[PBEsol] GeSi3 (space group P-6m2), +1.5% biaxial strain in the (11-20) plane, other dimensions held: calculated electronic band gap = 0.2 eV
[HSE06] Hf2ZrSnSe8, sheet (remark: doubtful: the step to a band edge, which was taken from another method's bands, may not hold here): calculated electronic band gap = 0.0 eV